With r²SCAN, we obtain for Re diffusion along the Σ3(112)[11̄0] symmetric tilt GB in bcc W (remark: this method missed its lab check) a segregation energy from the energetically most favorable site in bulk tungsten (negative if exothermic) of -0.25 eV.